Compound  Symmetry  Case  Functional  Remark  Result
ordered Ga0.5Al0.5P0.25As0.75  Amm2, No. 38  neutral As vacancy (site 1 of 2), 32-site supercell  r2SCAN+D4  doubtful  total spin moment ms of the cell 0.333 μB; largest on-site spin moment 0.044 μB
Li2MgGeTe4  I-4, No. 82  I substitutional on Te, 1 out of 16  TASK  -  total spin moment ms of the cell 1 μB; largest on-site spin moment 0.264 μB
NiAsO2  P1, No. 1  neutral O vacancy (site 1 of 4), 32-site supercell  r²SCAN  not the ground state  total spin moment ms of the cell 8.006 μB; largest on-site spin moment 1.615 μB
SnBi4S7  P-3m1, No. 164  P substitutional on S (site 2 of 4), 1 out of 21  r2SCAN+rVV10  -  total spin moment ms of the cell 1 μB; largest on-site spin moment 0.183 μB
KTcCl3  Cc, No. 9  Se substitutional on Cl (site 1 of 6), 1 out of 24  PBEsol  -  total spin moment ms of the cell 1 μB; largest on-site spin moment 0.361 μB
K2AcLaS4  P2/m, No. 10  Ba substitutional on La, 1 out of 4  DD-PBE0  doubtful  total spin moment ms of the cell 1 μB
rocksalt AlN  -  Ge substitutional on N, 1 out of 27  r²SCAN  -  total spin moment ms of the cell 0.999 μB; largest on-site spin moment 0.306 μB
MoO2Cl2  Cc, No. 9  neutral Cl vacancy (site 2 of 2), 30-site supercell  mBEEF  -  total spin moment ms of the cell 1 μB; largest on-site spin moment 0.680 μB